First-principles data

BEEF-vdW on rev-vdW-DF2 geometries predicts that an ordered monolayer of the thiol C11H24OS (R-SH → RS* + H*, R = 11-hydroxyundecyl, H* on a surface anion) on unfunctionalized GaN(10$\bar{1}$0) (4.06 molecules per nm², 2 per cell) (remark: this kind of calculation missed its lab check; such changes were mostly too negative) has a surface-dipole contribution to the work function change on coating (vacuum-level step, no band bending) of -0.85 eV.
harmonic transition-state theory on optB88-vdW//rev-vdW-DF2 gives the surface reaction CH$_{3}$O_ads → CH$_{3}$_ads + O_ads on RuAl(110), Al/Ru termination (remark: the same calculation in rev-vdW-DF2 missed its lab check on barriers) a log10 of the forward rate coefficient in s⁻¹ at 200 °C of 1.1, a log10 of the forward rate coefficient in s⁻¹ at 300 °C of 3.1, a log10 of the forward rate coefficient in s⁻¹ at 400 °C of 4.5 and a log10 k$_{b}$ (s⁻¹ per site, unit coverages) at 300 °C of -2.2.